First-principles data

Crystal; Space group; System; Functional; Density of states within about 0.2 eV of the Fermi energy [states/eV per atom]
Na2Au; I4/mcm; (101) surface, 4.3 Å film; r2SCAN+SOC; 0.278